Computed values

With BLYP, we obtain for the P_Ge defect (next to 3 Ge and 1 Si) in Ge₂Si₃ (C2/m) (1 in 12) (remark: doubtful: it includes the strain energy of another functional's geometry) a substitutional energy of 0.45 eV.
Experiment gives Ni (Fm-3m) a mean surface energy of 1.81 J/m² (solid-vapor, at the melting point). Calculations on the (111) surface of Ni (Fm-3m) (7.9 Å film) with PBE (remark: doubtful: it includes the strain energy of another functional's geometry) yield a surface energy of 2.18 J/m².
Calculations on Cs5KTe2H2 (I4/mmm) with PBEsol yield a directionally averaged hole effective mass (harmonic mean) of 0.538 m_0, a Voigt–Reuss–Hill shear modulus of 9.88 GPa, an E_VRH of 23.85 GPa, a highest Γ-point phonon frequency of the simulation cell of 785.8 cm^-1, a Poisson's ratio (Voigt–Reuss–Hill average) of 0.207 and a polycrystalline longitudinal sound velocity of 2.497 km/s.
Calculations on the (100) surface of Nb4V2C3N3 (C2/m) (4.6 Å film) with PBEsol yield a work function Φ of 4.12 eV.
With LDA, we obtain for a neutral Sb vacancy in La2SbBi (R-3m) (28-atom cell) a near-Fermi-level density of states (DOS, window half-width ≈ 0.4 eV) of 0.319 states/eV per atom.
With PBE, we obtain for the neutral P_Br defect in a sheet of MoPBr (36-atom cell, from the pure elements) a formation energy of -0.09 eV.
With PBE+D3(BJ), we obtain for Sb₈SeS₁₁ (Pm) a theoretical density of 4.934 g/cm3, a nearest-neighbor distance averaged over all atoms of 2.551 Å, a cell length a of 10.93 Å, a lattice parameter b of 3.853 Å, a unit-cell parameter c of 11.23 Å and a conventional unit cell angle β of 90.20 degrees.
With PBE+D3(BJ), we obtain for the Al_Ga defect (site 3 of 4) in Ga₆As₅Sb (R3) (1 in 12) a calculated widest gap in the density of states around EF of 0.314 eV and a calculated HOMO-LUMO energy gap ΔEHL of 0.314 eV.
Calculations on the (110) surface of CsRb3 (Fm-3m) (12.0 Å film) with PBEsol yield a work function Φ of 2.22 eV.
With optB88-vdW, we obtain for the neutral V_Se defect (site 3 of 3) in Sb₄SSe₃Te₂ (P1) (30-atom cell) a calculated widest gap in the density of states around EF of 0.512 eV and a calculated HOMO-LUMO energy gap ΔEHL of 0.512 eV.
With PBE, we obtain for the (110) surface of CoNiSi2 (P4/mmm) (5.9 Å film) a work function Φ of 4.82 eV.
With rev-vdW-DF2, we obtain for the Zn_Cu defect in half-Heusler MgCuSb (F4̄3m) (1 in 8) a near-Fermi-level density of states (DOS, window half-width ≈ 0.4 eV) of 0.168 states/eV per atom.
With PBE, we obtain for the neutral V_Te defect (site 5 of 6) in CdHgTe₂ (Cm) (36-atom cell, from the pure elements) (remark: doubtful: it includes the strain energy of another functional's geometry) a formation energy of 1.14 eV.
Calculations on the neutral V_N defect (site 3 of 8) in SiGe₅N₈ (Pm) (28-atom cell, from the pure elements) with r2SCAN (remark: doubtful: it includes the strain energy of another functional's geometry) yield a formation energy of 2.94 eV.
Measurements on the (110) surface of InP (F-43m) find an electron affinity of 4.38 eV (single crystal, (110) face, photoelectric threshold minus gap). Calculations on zinc blende InP(110) surface (F4̄3m) (12.5 Å film) with PBEsol yield an electron affinity χ of 4.11 eV.
With PBEsol, we obtain for the (100) surface of Mg3Zn2O5 (C2/m) (8.6 Å film) a nearest-neighbor distance averaged over all atoms of 1.978 Å, an extent of the slab's atomic coordinates along the surface normal of 7.593 Å and a shortest interatomic distance of 1.891 Å.
Calculations on B2 ScAl(110) surface (7.1 Å film) with PBEsol yield a near-Fermi-level density of states (DOS, window half-width ≈ 0.2 eV) of 1.039 states/eV per atom.
Experimentally, LiNbO3 (R3c) has a formation enthalpy of -2.774 eV/atom. Calculations on ilmenite-type LiNbO₃ with PBE (remark: doubtful: it includes the strain energy of another functional's geometry) yield a formation enthalpy of -2.53 eV atom⁻¹.
With PBE, we obtain for BaSnTi₂O₆ (I4mm) (remark: doubtful) an electron effective mass m* of 1.06 m_0.
Calculations on TiPt3SSe7 (Pm) with GFN1-xTB (tight binding) yield a near-Fermi-level density of states (DOS, window half-width ≈ 0.4 eV) of 0.389 states/eV per atom.
Calculations on Mo₂Fe(001) surface (Fmmm) (12.9 Å film) with PBE yield a work function Φ of 4.91 eV.
With LDA, we obtain for TaNbAsP(100) surface (Imm2) (8.3 Å film) a surface energy of 2.87 J/m².
Calculations on In substituting for Cu in CuSe2 (Pnnm) (1 in 8) with PBEsol yield a substitutional energy of -0.48 eV.
With PET-OMat-S (machine-learned potential), we obtain for the Hf_La defect in La₂ZnTiO₆ (R3̄) (1 in 6) a substitutional energy of 1.11 eV.
Experimentally, CdTe (F-43m) has an electron affinity of 4.28 eV (p-type). Calculations on zinc blende CdTe(110) surface (F4̄3m) (14.0 Å film) with PBE+D3 yield an electron affinity χ of 4.14 eV.
With LDA, we obtain for GaAlAs₂(100) surface (Pmn2₁) (4.1 Å film) an electron affinity χ of 3.83 eV.
Calculations on the neutral V_Se defect in a sheet of GaSe (64-atom cell, Ga-rich) with PBEsol (remark: doubtful: it includes the strain energy of another functional's geometry) yield a formation energy of 1.79 eV.
With HSE03, we obtain for antifluorite Li₂S(111) surface (Fm3̄m) (6.6 Å film) an IP of 5.31 eV.
Calculations on GeBiInTe₄ (R3m) with PBE (remark: doubtful: the gap is so narrow that the bands may be crossed or inverted) yield a calculated electronic band gap of 0.13 eV.
Calculations on the neutral Hᵢ defect in Cu₂GaAlO₄ (C2/m) (under +2.4% of biaxial strain in the (10-10) plane, 32-atom cell) with LDA (remark: doubtful) yield a cell spin magnetic moment of 0.094 μ_B and a largest local magnetic moment (spin contribution) of 0.019 μ_B.
Calculations on ZrTiSi₂ (Pmc2₁) with PBE yield a V/N of 16.4 Å³/atom.
With revPBE+D3(BJ), we obtain for the Al_Ge defect (site 1 of 2) in SnGeSiN₄ (Pm) (1 in 4) (remark: doubtful: the moment doesn't fit the electron count, so bands are partly filled on this k-mesh) a calculated widest gap in the density of states around EF of 1.578 eV and a calculated HOMO-LUMO energy gap ΔEHL of 0.000 eV.